Simulation summary

DFT (PBEsol) run on orthorhombic Al₂BiSbO₈ (Cmmm) finished: hole eff. mass (directional harmonic avg.) = 1.299 m_e, polycrystalline shear modulus in the Voigt-Reuss-Hill approximation = 106.9 GPa, Young's modulus (Voigt–Reuss–Hill average) = 271.9 GPa, polycrystalline Poisson's ratio ν (Hill average) = 0.272, polycrystalline longitudinal elastic wave velocity vl = 7.195 km s⁻¹, polycrystalline transverse sound velocity = 4.026 km s⁻¹
DFT (r2SCAN) run on rhombohedral LiRuAs₂O₆ (R3) (remark: not the ground state; doubtful) finished: hole eff. mass (directional harmonic avg.) = 3.832 m_e, polycrystalline shear modulus in the Voigt-Reuss-Hill approximation = 14.65 GPa, Young's modulus (Voigt–Reuss–Hill average) = 39.95 GPa, maximum local spin moment = 1.689 μB, polycrystalline Poisson's ratio ν (Hill average) = 0.363
mBJ run on LiCuSc2S4 (I-42m) (remark: doubtful) finished: hole eff. mass (directional harmonic avg.) = 3.715 m_e
TASK run on monoclinic ZnHg₃TeSe₃ (Cm) finished: hole eff. mass (directional harmonic avg.) = 0.117 m_e